Ba5Sr3 in Pmm2 | r2SCAN | RMS Fermi velocity 2.93 ×10⁵ m/s | resistivity–mean free path product (ρλ) 122 ×10⁻¹⁶ Ω m² | plasma frequency along the direction where it is lowest 0.65 eV | largest intraband plasma frequency 1.59 eV | product of resistivity and electron mean free path along the most favourable axis 66.7 ×10⁻¹⁶ Ω m² | (ρλ)_max (worst transport axis) 311 ×10⁻¹⁶ Ω m²